| Crystal | Space group | System | Theory | Remark | Result |
|---|---|---|---|---|---|
| Mn2FeNi | P4/mmm, #123 | +1% biaxial strain parallel to (100) | PBEsol | doubtful | average volume per atom 10.3 Å³/atom |
| Mg3Zn2Cd3Se8 | Pm, #6 | - | HSE06@PBE | - | theoretical band gap 2.12 eV |
| AlBN2 | P-6m2 | at 1 GPa | MS2 | doubtful | harmonic average of the effective mass of holes over crystal directions 1.828 m₀ |
| MnHfO3 | R3c, #161 | - | LDA | not the ground state | maximum spin magnetic moment on a single atom 3.952 μ_B |
| K2Sr3La2O7 | Immm | +2.4% uniaxial strain along [100] | PBEsol | - | average volume per atom 18.3 Å³/atom |
| Zr2VRu3Si3 | Amm2, #38 | - | PBE | - | ΔH_f -0.78 eV per atom |
| PdTe2 | P-3m1, #164 | P = 6 GPa | PBE | - | resistivity–mean free path product in the basal plane 11.79 10⁻¹⁶ Ω m²; bulk resistivity × MFP, c direction 11.95 10⁻¹⁶ Ω m² |
| ScInAl2N4 | P3m1, #156 | -2.25% biaxial strain parallel to (11-20) | PBE | - | harmonic average of the effective mass of holes over crystal directions 0.749 m₀; ΔE vs. the undeformed cell 11.22 meV/atom; mean in-plane stress σ_∥ (positive = tensile) -6.001 GPa |
| MgCdSSe | P3m1, #156 | - | MACE-MPA-0 (machine-learned potential) | - | ΔH_f -0.98 eV per atom |
| BaWSb2 | I4/mmm, #139 | - | r2SCAN | doubtful | density of states within about 0.2 eV of the Fermi energy 0.352 states/eV per atom |
| CuMnP | P4/nmm | -1.2% uniaxial strain along [100] | WC | - | theoretical band gap 0.00 eV |
| BaCaTi2O6 | P4/mmm, #123 | +4.5% biaxial strain parallel to (001) | rigid-ion Morse (force field) | - | average volume per atom 12.7 Å³/atom |
| ilmenite CoMnO3 | - | - | PBE+U | - | maximum spin magnetic moment on a single atom 3.070 μ_B |
| SrAl2TiO6 | I-42m, #121 | - | PBE | - | theoretical direct band gap 1.638 eV |
| TaNbP2 | Imm2, #44 | +3% biaxial strain in (001), no Poisson relaxation | HSE06 | doubtful: the step to a band edge, which was taken from another method's bands, may not hold here | theoretical band gap 0.17 eV |
| HfPd | Pm-3m, #221 | - | optB88-vdW | - | average volume per atom 18.2 Å³/atom |